Computed values

Formula	Case	Method	Remark	Mo-H bond distance [angstrom]	Shortest Mo–Mo bond length [angstrom]	Longest Mo–Mo bond length [angstrom]
pristine Mo(110)	surface Mo atom (bonded to H and 10 Mo; level with the adsorbate-free surface's top heavy atom; one of 3 alike) beside reacted HCl (split into Cl (on Mo) and H (on Mo)), coverage 0.89 per nm²	r2SCAN+rVV10	other products may be lower	2.04	2.64	3.15